Computed values

At the Eliashberg theory (on r2SCAN's linear response, with PBEsol's spin-orbit correction) level, Ta5W (space group No. 12) shows a linear specific heat coefficient γ_el (r2SCAN, incl. any SOC correction) of 25.44 mJ/(mol K²), a superconducting transition temperature from anisotropic Eliashberg theory in r2SCAN, including any correction for spin-orbit coupling of 4.3 K, a λ_ep (r2SCAN, with any SOC correction) of 0.72, a T_c (iso. Eliashberg, r2SCAN, incl. any SOC correction) of 4.1 K, a spread of the SC gap Δ(k) over the FS (r2SCAN, incl. any SOC correction) of 36 % and a clean-limit λ_L (r2SCAN, SOC-corrected where applicable) of 38 nm.
At the Eliashberg theory (on r2SCAN's linear response, with PBEsol's spin-orbit correction) level, ullmannite-type PdSbS (space group P213) shows a linear specific heat coefficient γ_el (r2SCAN, incl. any SOC correction) of 2.89 mJ/(mol K²), a superconducting transition temperature from anisotropic Eliashberg theory in r2SCAN, including any correction for spin-orbit coupling of 0.0 K, an electron-phonon coupling constant of 0.26, a superconducting critical temperature T_c from the isotropic Eliashberg equations of 0.0 K, a λ_ep⟨(ħω)²⟩ in r²SCAN, including any correction for spin–orbit coupling of 134 meV² and an α²F-weighted log-average phonon energy from r2SCAN, including any correction for SOC of 18.2 meV.
At the Eliashberg theory (on r2SCAN's linear response, with PBEsol's spin-orbit correction) level, TaTe3 (space group No. 63) shows a linear specific heat coefficient γ_el (r2SCAN, incl. any SOC correction) of 5.97 mJ/(mol K²), a superconducting transition temperature from anisotropic Eliashberg theory in r2SCAN, including any correction for spin-orbit coupling of 0.7 K, an electron-phonon coupling constant of 0.48, a superconducting critical temperature T_c from the isotropic Eliashberg equations of 0.6 K, a clean-limit λ_L (r2SCAN, SOC-corrected where applicable) of 84 nm and a ξ_clean (r²SCAN, incl. spin-orbit coupling correction, if any) of 678 nm.
According to r2SCAN with the coupling to phonons, NdRu3B2 (space group No. 191) has a linear specific heat coefficient γ_el (r2SCAN, incl. any SOC correction) of 13.44 mJ/(mol K²).
At the Eliashberg theory (on r2SCAN's linear response, with PBEsol's spin-orbit correction) level, Ni2PtSi4 (space group No. 166) shows a linear specific heat coefficient γ_el (r2SCAN, incl. any SOC correction) of 6.12 mJ/(mol K²), a superconducting transition temperature from anisotropic Eliashberg theory in r2SCAN, including any correction for spin-orbit coupling of 1.0 K, an electron-phonon coupling constant of 0.47, a superconducting critical temperature T_c from the isotropic Eliashberg equations of 0.8 K, a clean-limit λ_L (r2SCAN, SOC-corrected where applicable) of 38 nm and a ξ_clean (r²SCAN, incl. spin-orbit coupling correction, if any) of 998 nm.
At the r2SCAN with the coupling to phonons level, ZnTi3N2 (space group No. 194) shows a linear specific heat coefficient γ_el (r2SCAN, incl. any SOC correction) of 6.96 mJ/(mol K²).
According to Eliashberg theory (on r2SCAN's linear response, with PBEsol's spin-orbit correction), TaGe2 (space group No. 180) has a linear specific heat coefficient γ_el (r2SCAN, incl. any SOC correction) of 4.47 mJ/(mol K²), a superconducting transition temperature from anisotropic Eliashberg theory in r2SCAN, including any correction for spin-orbit coupling of 2.6 K, an electron-phonon coupling constant of 0.58, a superconducting critical temperature T_c from the isotropic Eliashberg equations of 2.5 K, a spread of the SC gap Δ(k) over the FS (r2SCAN, incl. any SOC correction) of 26 % and a clean-limit λ_L (r2SCAN, SOC-corrected where applicable) of 65 nm. Experimentally, it has a superconducting temperature of 1.93 K (C40, bulk specimen).
At the r2SCAN with the coupling to phonons level, Ga2Se (space group No. 164) shows a linear specific heat coefficient γ_el (r2SCAN, incl. any SOC correction) of 3.32 mJ/(mol K²).
At the Eliashberg theory (on r2SCAN's linear response, with PBEsol's spin-orbit correction) level, Y6IrCd5 (space group No. 71) shows a linear specific heat coefficient γ_el (r2SCAN, incl. any SOC correction) of 22.63 mJ/(mol K²), a superconducting transition temperature from anisotropic Eliashberg theory in r2SCAN, including any correction for spin-orbit coupling of 0.1 K, an electron-phonon coupling constant of 0.38, a superconducting critical temperature T_c from the isotropic Eliashberg equations of 0.1 K, a λ_L (clean limit) of 82 nm and a ξ_clean (r²SCAN, incl. spin-orbit coupling correction, if any) of 3175 nm.
At the Eliashberg theory (on r2SCAN's linear response, with PBEsol's spin-orbit correction) level, Hf2TcIr (space group No. 225) shows a linear specific heat coefficient γ_el (r2SCAN, incl. any SOC correction) of 1.44 mJ/(mol K²), a superconducting transition temperature from anisotropic Eliashberg theory in r2SCAN, including any correction for spin-orbit coupling of 0.0 K, a λ_ep (r2SCAN, with any SOC correction) of 0.08, a T_c (iso. Eliashberg, r2SCAN, incl. any SOC correction) of 0.0 K, a λ⟨ω²⟩ of 35.9 meV² and an α²F-weighted log-average phonon energy from r2SCAN, including any correction for SOC of 18.4 meV.
According to Eliashberg theory (on r2SCAN's linear response, with PBEsol's spin-orbit correction), Y2HgTe (space group No. 63) has a linear specific heat coefficient γ_el (r2SCAN, incl. any SOC correction) of 8.57 mJ/(mol K²), a superconducting transition temperature from anisotropic Eliashberg theory in r2SCAN, including any correction for spin-orbit coupling of 0.7 K, an electron-phonon coupling constant of 0.49, a T_c (iso. Eliashberg, r2SCAN, incl. any SOC correction) of 0.6 K, a clean-limit λ_L (r2SCAN, SOC-corrected where applicable) of 82 nm and a ξ_clean (r²SCAN, incl. spin-orbit coupling correction, if any) of 609 nm.
At the r2SCAN with the coupling to phonons level, ScTi2N2 (space group No. 12) (spin-orbit: if heavy) shows a linear specific heat coefficient γ_el (r2SCAN, incl. any SOC correction) of 8.18 mJ/(mol K²).
According to Eliashberg theory (on r2SCAN's linear response, with PBEsol's spin-orbit correction), GeSbTe3 (space group No. 160) has a linear specific heat coefficient γ_el (r2SCAN, incl. any SOC correction) of 9.25 mJ/(mol K²), a superconducting transition temperature from anisotropic Eliashberg theory in r2SCAN, including any correction for spin-orbit coupling of 1.2 K, an electron-phonon coupling constant of 0.59, a superconducting critical temperature T_c from the isotropic Eliashberg equations of 1.1 K, a clean-limit λ_L (r2SCAN, SOC-corrected where applicable) of 71 nm and a ξ_clean (r²SCAN, incl. spin-orbit coupling correction, if any) of 440 nm.
At the r2SCAN with the coupling to phonons level, Sc2BeSi3 (space group No. 191) (spin-orbit: if heavy) shows a linear specific heat coefficient γ_el (r2SCAN, incl. any SOC correction) of 3.00 mJ/(mol K²).
According to Eliashberg theory (on r2SCAN's linear response, with PBEsol's spin-orbit correction), Hf2GeN (space group No. 194) has a linear specific heat coefficient γ_el (r2SCAN, incl. any SOC correction) of 4.96 mJ/(mol K²), a superconducting transition temperature from anisotropic Eliashberg theory in r2SCAN, including any correction for spin-orbit coupling of 2.5 K, an electron-phonon coupling constant of 0.58, a superconducting critical temperature T_c from the isotropic Eliashberg equations of 2.2 K, a spread of the SC gap Δ(k) over the FS (r2SCAN, incl. any SOC correction) of 64 % and a clean-limit λ_L (r2SCAN, SOC-corrected where applicable) of 41 nm.
According to r2SCAN with the coupling to phonons, SrPd2Zn3 (space group No. 191) has a linear specific heat coefficient γ_el (r2SCAN, incl. any SOC correction) of 8.09 mJ/(mol K²).
At the Eliashberg theory (on r2SCAN's linear response, with PBEsol's spin-orbit correction) level, Sc3HfSi8 (space group No. 25) shows a linear specific heat coefficient γ_el (r2SCAN, incl. any SOC correction) of 10.99 mJ/(mol K²), a superconducting transition temperature from anisotropic Eliashberg theory in r2SCAN, including any correction for spin-orbit coupling of 0.1 K, an electron-phonon coupling constant of 0.35, a superconducting critical temperature T_c from the isotropic Eliashberg equations of 0.1 K, a clean-limit λ_L (r2SCAN, SOC-corrected where applicable) of 50 nm and a ξ_clean (r²SCAN, incl. spin-orbit coupling correction, if any) of 5403 nm.
According to Eliashberg theory (on r2SCAN's linear response, with PBEsol's spin-orbit correction), AuSbAs (space group P213) has a linear specific heat coefficient γ_el (r2SCAN, incl. any SOC correction) of 4.45 mJ/(mol K²), a superconducting transition temperature from anisotropic Eliashberg theory in r2SCAN, including any correction for spin-orbit coupling of 0.4 K, a λ_ep (r2SCAN, with any SOC correction) of 0.44, a T_c (iso. Eliashberg, r2SCAN, incl. any SOC correction) of 0.3 K, a clean-limit λ_L (r2SCAN, SOC-corrected where applicable) of 53 nm and a ξ_clean (r²SCAN, incl. spin-orbit coupling correction, if any) of 1753 nm.
According to r2SCAN with the coupling to phonons, Tc2Si (space group No. 139) has a linear specific heat coefficient γ_el (r2SCAN, incl. any SOC correction) of 4.61 mJ/(mol K²).
According to r2SCAN with the coupling to phonons, Y3MgN (space group No. 221) has a linear specific heat coefficient γ_el (r2SCAN, incl. any SOC correction) of 9.13 mJ/(mol K²).
According to r2SCAN with the coupling to phonons, Nb7Mo2 (space group No. 71) has a linear specific heat coefficient γ_el (r2SCAN, incl. any SOC correction) of 56.40 mJ/(mol K²).
At the r2SCAN with the coupling to phonons level, YMgGa3 (space group No. 63) shows a linear specific heat coefficient γ_el (r2SCAN, incl. any SOC correction) of 6.66 mJ/(mol K²).
According to r2SCAN with the coupling to phonons, CrB-type ScSi has a linear specific heat coefficient γ_el (r2SCAN, incl. any SOC correction) of 2.86 mJ/(mol K²).
According to r2SCAN with the coupling to phonons, Sc3ZrN4 (space group No. 221) (spin-orbit: if heavy) has a linear specific heat coefficient γ_el (r2SCAN, incl. any SOC correction) of 3.15 mJ/(mol K²).